1. amorphous Al₂O₃ with a surface OH density of 7.2 nm⁻², N atom (in C12H33HfN4; bonded to 2 C and Hf; one of 3 alike) of reacted Hf(NEtMe)4 (turned into C12H33HfN4 (with H from the slab, on O)), coverage 0.45 per nm²: r2SCAN+rVV10 (remark: one small patch, and a learned potential made the glass; the surface is metastable, as it has a lower form; other products may be lower) N–C bond length 1.45 Å, N–Hf bond length 2.04 Å, height above the topmost non-hydrogen atom of the adsorbate-free surface 2.0 Å
2. gas-phase reaction AsH2(NHtBu) → AsH + tBuNH2: CCSD(T)//PBE0-D3(BJ) (remark: not checked against measurements; the products need a change of spin) single-step enthalpy barrier at 298 K 180.9 kJ/mol
3. dehydrated amorphous SiO₂ surface exposing strained silicon atoms and bearing 1.4 free OH groups per square nanometer, C atom (in CH3O; bonded to 3 H and O) of reacted Hf(OMe)4 (split into C3H9HfO3 (on O and Si) and CH3O (on Si)), coverage 0.69 per nm²: r2SCAN ΔSCF on r2SCAN+rVV10 geometries (remark: not checked against measurements; one small patch, and a learned potential made the glass; the surface is metastable, as it has a lower form; other products may be lower) C 1s binding energy shift relative to C bonded to 3 H and O in gas-phase Hf(OMe)4 -0.09 eV, initial-state part of the C 1s shift (relative to C bonded to 3 H and O in gaseous Hf(OMe)4) 0.65 eV, final-state (screening) part of the C 1s shift (relative to C bonded to 3 H and O in gaseous Hf(OMe)4) -0.74 eV
4. a-GaZnO (Ga:Zn = 1:5), Zn atom (bonded to 4 O; 2.52 Å from the defect) at interstitial H (charge +1; as a hydroxyl; nearest metals Zn at 2.4 Å, Zn at 2.5 Å, Zn at 2.5 Å, Zn at 2.6 Å and Zn at 2.6 Å): HSE06 on r2SCAN geometries (remark: such values missed their lab check; a learned potential made the glass; the sign means little, as η is near 1) ⁶⁷Zn quadrupole coupling constant (C_Q) -26.6 MHz
5. Si(100)-(2×1) with two Cl atoms per dimer, one at each end, Al atom (in CH3AlCl; bonded to C and Cl, and to Cl of the surface) of reacted AlMe2Cl (split into CH3AlCl2 (with Cl from the slab, with no bond to the surface) and CH3 (on Si)), coverage 0.85 per nm²: r2SCAN+rVV10 (remark: other products may be lower) Al–C bond length 1.93 Å, Al–Cl bond length 2.09 Å, Al(adsorbate)-Cl(surface) bond distance 2.10 Å, height above the topmost non-hydrogen atom of the adsorbate-free surface 2.7 Å
6. CsCl-type RhAl(110) with one Rh adatom per surface cell, 100 Å² surface cell: PBEsol + Boltzmann transport (remark: the same calculation in r2SCAN missed its lab check on pure metals; a wider cell would probably scatter more) degree of diffuse electron scattering, 1 - p (0 when purely specular) 0.178, surface-scattering contribution to the resistivity–thickness product per surface, thick-film limit, averaged over current directions 4.94 μΩ cm nm, resistivity size-effect coefficient per surface, Δρ × t, thick-film limit, transport along [001] 4.20 μΩ cm nm, resistivity size-effect coefficient per surface, Δρ × t, thick-film limit, transport along [11̄0] 5.63 μΩ cm nm, σd (diffuse scattering, per defect) 7.6 Å², surface-defect resistivity increase times thickness, referred to the clean surface, per 1 nm⁻² of defects 2.11 μΩ cm nm
7. AlMe2Cl adsorbed on Ge(100)-(2×1), with one H on each dimer atom, coverage 0.78 per nm², intact: r2SCAN+rVV10 shortest adsorbate–surface Al–H distance 1.90 Å, largest change in Al–Cl bond distance upon adsorption 0.043 Å, largest change in Al–C bond distance upon adsorption 0.013 Å
8. the gas-phase reaction MgCl(OEt) → MgCl + OEt: CCSD(T)//PBE0-D3(BJ) (remark: not checked against measurements) bond dissociation energy at 298 K (as an enthalpy) 400.9 kJ/mol